evGW0@PBEsol run on Cs₅AuO₂S in No. 123 finished: theoretical smallest direct gap = 2.580 eV
r2SCAN+rVV10 run on Cs₂TiBr₄Cl₂ in No. 139, in the unit cell of Rb₂TiBr₄Cl₂ finished: theoretical smallest direct gap = 1.756 eV
DFT-HSE06 run on ordered Sc₀.₂₅In₀.₂₅Al₀.₅N in No. 115 finished: theoretical smallest direct gap = 3.254 eV
DD-RSH-CAM+SOC run on Ca₃Te₂Se in No. 71 finished: theoretical smallest direct gap = 3.263 eV